Computed values

When AlCl₃ on the Al-terminated (110) surface of γ-TiAl bearing 7.3 Br atoms per nm² (1.37 nm² cell) is calculated with rev-vdW-DF2 (remark: the surface itself rearranges; an adsorbed state may be short-lived; the layer has a lower arrangement that the search missed; may include a further rebuilding of the surface), the net Bader charge on the adsorbate is -0.07 e, the work function change on adsorption is 0.23 eV and the highest harmonic wavenumber of the adsorbate is 580 cm-1.

We ran r2SCAN+rVV10 with HSE06 band edges on the Ti_Al defect in Al₄Sb₃As (P4̄3m, No. 215) (an ordered alloy, in the growth that favours it most, with chemical potentials relative to the elements of -1.17 eV for Ti and -0.2 eV for Al) (remark: not checked against measurements) and found that its formation energy with Fermi level at valence band top (charge +1) is 1.25 eV, its formation energy with Fermi level at valence band top (charge 0) is 1.81 eV, its formation energy with Fermi level at valence band top (charge -1) is 3.03 eV, its formation energy with Fermi level at valence band top (charge -2) is 5.21 eV and its formation energy with Fermi level in mid gap is 1.81 eV.